Computed values

Q: What does r2SCAN meta-GGA give for Na migration by the vacancy mechanism in Ni2Al3 in P-3m1 (on Al's site, paired with a vacancy of Al, rich limits set by the pure elements or spontaneous vacancies, ignoring other compounds) (remark: this method missed its lab check; an upper bound; diffusion in real samples may be far faster)?
A: The activation energy for diffusion including vacancy formation in the nickel-rich limit is 2.92 eV and the activation energy for diffusion including vacancy formation in the aluminum-rich limit is 3.98 eV.

Q: What does HSE06 hybrid DFT give for Cd on Zn's site in wurtzite ZnO in P63mc (in its lowest form at each charge) (remark: not checked against measurements)?
A: The ΔE$_f$ (q = 0) at a hydrostatic volume change ΔV/V$_0$ = -1.5% is 103 meV, the ΔE$_f$ (q = 0) at a hydrostatic volume change ΔV/V$_0$ = +1.5% is -100 meV, the change in defect formation energy at -2% biaxial strain in the (001) plane for charge state 0 is 145 meV, the change in defect formation energy at +2% biaxial strain in the (001) plane for charge state 0 is -158 meV, the strain-induced shift in formation energy for charge state q = 0, uniaxial stress along [100], ε = -1% is 21 meV and the strain-induced shift in formation energy for charge state q = 0, uniaxial stress along [100], ε = +1% is -22 meV.

Q: What does LAK on r2SCAN geometries give for an O atom (bonded to 3 In and 1 Ga; 3.02 Å from the defect) at an O vacancy (charge 0; the missing O was bonded to 2 In, 1 Ga and 1 Zn; nearest metals In at 1.4 Å, Ga at 1.7 Å, In at 2.5 Å, Zn at 2.6 Å and In at 3.5 Å) in amorphous 10:1:1 indium-gallium-zinc oxide (remark: such values missed their lab check; a learned potential made the glass)?
A: The C_Q (e²qQ/h) of ¹⁷O is -1.61 MHz.

Q: What does BEEF-vdW on rescaled rev-vdW-DF2 geometries give for carbon ingress at the stepped (211) face of rhodium (1.4 C atoms/nm², from its most stable site up to 2.15 Å deep to that 2.15 to 4.3 Å deep) (remark: the same calculation in rev-vdW-DF2 missed its lab check)?
A: The overall barrier height excluding zero-point energy is 1.85 eV.

Q: What does PBEsol ΔSCF on r2SCAN+rVV10 geometries give for a surface Ti atom (bonded to 3 N, and to 2 F of the adsorbate; 0.9 Å above the adsorbate-free surface's top heavy atom) beside reacted SF6 (split into F4S (with no bond to the surface) and 2 × F (on Ti)) on TiN(111), with a full layer of NH in the places of the next N (coverage 1.08 per nm²) (remark: its lab check passed, but had no case like this; an idealized termination; other products may be lower)?
A: The Ti 2p3/2 BE shift from the substrate signal is 1.22 eV.

Q: What does rev-vdW-DF2 give for SiH3 adsorbed on Ru(10-15) precovered with 1.8 acac per nm² (1.69 nm² cell, acac: acetylacetonate) (remark: this method missed its lab check on clean surfaces)?
A: The formation energy w.r.t. SiH$_4$(g) + H$_2$(g) is -2.83 eV.

Task: estimate the RPBE on r2SCAN geometries result for Be migration by the interstitial mechanism in Ta2C in P-3m1 (remark: not checked against measurements).
Answer: in-plane migration barrier, (001) plane 3.22 eV, upper bound on the 3D migration barrier 4.31 eV and transition-state solution energy of Be, highest saddle, vs. elemental bulk Be 4.92 eV

Task: estimate the PW6B95-D3(BJ)//ωB97X-D3(BJ) result for an intermediate of the gas-phase ligand exchange Co(Me-amd)2 + SiH2Cl2 → Co(Me-amd)Cl + SiH2ClN(C(CH3)(NCH3))(CH3) (quartet, with both the old and the new bonds; Me-amd: N,N'-dimethylacetamidinate) (remark: not checked against measurements).
Answer: relative enthalpy ΔH at 298 K (isolated reactants taken as zero) -49.2 kJ mol⁻¹

Q: What does r2SCAN+rVV10 give for the band of the Al-Cl stretch of Cl bonded to Al and Mo (mixed with the Mo-Cl stretch of Cl bonded to Mo; one mode per cell) at the reacting site after the step MoO2Cl2 → MoO2Cl* + Cl* on bare Al(111) (1.1 nm² cell) (remark: not checked against measurements; this method's intensities are noisy here, and weak ones by twofold or more; the product may have lower forms)?
A: The infrared band strength per cell for out-of-plane polarisation is 0.9 km/mol.

Task: estimate the rev-vdW-DF2 result for the reaction SiH3CH3* → CH3* + SiH3* on Si-terminated PtSi(011) (axes b < a < c) precovered with 17.7 Pt per nm² (1.58 nm² cell) (remark: this method missed its lab check on clean surfaces' barriers; only an estimate, as no saddle converged; it binds differently on the clean surface).
Answer: difference in gas-referenced transition-state energy between the covered and clean surfaces (covered − clean) -0.76 eV

Task: estimate the HSE06 hybrid DFT result for O vacancy with added Se near the amorphous SiO$_2$/amorphous InGaZnO$_4$ interface (1.3 Å into the amorphous InGaZnO4 from interface 1) (remark: one site in one model).
Answer: net spin magnetic moment in charge state 0 0.00 μ_B, d(Se–Ga), shortest bond of the Se atom, q = 0 2.476 angstrom and partial charge of the selenium atom from intrinsic atomic orbitals, charge state 0 -0.40 e

Q: What does r2SCAN meta-GGA give for a Ga atom (neighbours O at 1.84, 1.88 and 1.90 Å; H at 1.51 Å; nearest metal In at 2.85 Å; 1.51 Å from the defect) at an O vacancy holding one H (charge -1; as H on metal; the missing O was bonded to 1 In and 2 Ga; nearest metals Ga at 1.7 Å, Ga at 1.9 Å, In at 2.2 Å, In at 3.2 Å and Ga at 3.5 Å) in amorphous indium gallium oxide with an atomic In:Ga ratio of 1:2 (remark: such values missed their lab check; a learned potential made the glass; the structure isn't a minimum in HSE06; metals trap two of the electrons, and in HSE06 such forms are almost never as stable as charge +1)?
A: The ⁷¹Ga quadrupole coupling C_Q (eQV_zz/h) is -34.2 MHz and the quadrupole asymmetry parameter η is 0.24.